Within SevenNet-0 (machine-learned potential), InAlO3 in R3c, #161 (+2.25% equibiaxial strain in (0001)) (remark: without LO-TO splitting) is found to have a highest optical phonon frequency at Γ of 624 cm-1.

PtAgRhAl in Pmmm, #47 was studied in AM05, where its average volume per atom equals 14.5 Å³/atom.